DFT results

With HSE06 hybrid DFT, we obtain for Ruddlesden-Popper Sr<sub>3</sub>Fe<sub>2</sub>O<sub>6</sub> (remark: not the ground state) an atomic volume of 13.9 Å³ per atom.

Calculations on Fe2Co in C2/m with HSE12s yield an atomic volume of 12.4 Å³ per atom.